With DFT-HSE06, we obtain for K2MgMnF6 (space group P4/mmm, No. 123) a largest sphere-integrated Mn moment magnitude of 4.20 μ_B. Calculations on AgFe(SeO4)2 (space group C2/m, No. 12) with DFT-HSE06 yield a largest sphere-integrated Fe moment magnitude of 4.06 μ_B. Calculations on KCe2Cl4F3 (space group Cmmm, No. 65) with DFT-HSE06 yield a largest sphere-integrated Ce moment magnitude of 0.94 μ_B. Calculations on Mn5Fe(PO4)6 (space group P1, No. 1) with DFT-HSE06 yield a largest sphere-integrated Mn moment magnitude of 4.30 μ_B and a largest sphere-integrated Fe moment magnitude of 4.04 μ_B. With DFT-HSE06, we obtain for AgNiF3 (space group Cmcm) a largest sphere-integrated Ni moment magnitude of 1.75 μ_B. Calculations on TlMnNpBr6 (space group P-31c, No. 163) with DFT-HSE06 yield a largest sphere-integrated Mn moment magnitude of 4.56 μ_B and a largest sphere-integrated Np moment magnitude of 3.77 μ_B. Calculations on Ca3FeScSi3O12 (space group Ia-3, No. 206) with DFT-HSE06 yield a largest sphere-integrated Fe moment magnitude of 4.12 μ_B. Calculations on Fe7(PO4)6 (space group P-1) with DFT-HSE06 yield a largest sphere-integrated Fe moment magnitude of 4.02 μ_B and a largest sphere-integrated O moment magnitude of 0.11 μ_B. With DFT-HSE06, we obtain for InVF2 (space group R-3m, No. 166) a largest sphere-integrated V moment magnitude of 2.28 μ_B. Calculations on Na2TiCl4 (space group Pbam, No. 55) with DFT-HSE06 yield a largest sphere-integrated Ti moment magnitude of 1.57 μ_B. With DFT-HSE06, we obtain for Fr4RbP4 (space group Cm, No. 8) a largest sphere-integrated P moment magnitude of 0.11 μ_B. With DFT-HSE06, we obtain for RbYFeBr6 (space group C2, No. 5) a largest sphere-integrated Fe moment magnitude of 3.65 μ_B.